Simulation summary

1. TaPdTe$_5$ (space group Cmcm, #63), isolated sheet, 1 layer: r²SCAN+D3(BJ) vacuum work function 4.86 eV